Computed values

| Compound | Space group | System | Functional | Remark | Result |
|---|---|---|---|---|---|
| bare Ti(0001) | - | reaction H2O → OH* + H* (dissociative adsorption), 1.19 nm² cell | r²SCAN+rVV10 | not checked against measurements; r2SCAN+rVV10's magnetism here may be an artefact | E<sub>ads</sub> before reaction (negative = bound) -0.70 eV; energy of reaction, from isolated reactants to product -3.51 eV; reaction energy for the lowest-energy site found, from separated reactants to product -3.95 eV |
| Pt_Si in the vicinity of the Si<sub>4</sub>O<sub>5</sub>N<sub>2</sub>/Si(001) interface | - | in the silicon, 3.4 Å away from interface 1 | HISS | one site in one model; shallow levels aren't counted | charge state of lowest formation energy with E<sub>F</sub> at the silicon valence band edge 1 e; charge state of lowest formation energy at the Si conduction band minimum -1 e |
| 4H-carborundum | P6<sub>3</sub>mc, no. 186 | pair made of a substitutional Be impurity at the Si site and a substitutional vanadium impurity at the Si site, 4H polytype, charge -2, spin 1/2, on the hexagonal site of Si and the quasi-cubic site of Si, about Cs symmetry, nucleus: Si with 4 C at 1.85 to 1.89 Å, 2.96 Å from the atom with the most spin, mean of 2 alike | hybrid DFT (HSE06) | the isotropic part lacks core polarization | isotropic hyperfine constant a(²⁹Si) -26.8 MHz; anisotropic ²⁹Si hyperfine constant b (A∥ = a + 2b) -1.52 MHz |
| the aqueous cleavage of the Ge-Si bond of GeH3-SiH3 (a cluster model of SiGe) by water (helped by NH3) | - | 3 further explicit waters, etchant at 1 mol/L, direct path with no adduct | r²SCAN-D4/SMD//B3LYP-D4 | this method missed its lab check; rough, as its top isn't a saddle; ωB97M-V's barriers for Ge and SiGe are far above those from measured etch rates | ΔG‡(25 °C, largest rise from reactants or any earlier minimum) 151.3 kJ/mol; log₁₀(k<sub>TST</sub>/s⁻¹) per bond (25 °C, [etchant] = 1 M) -13.7 |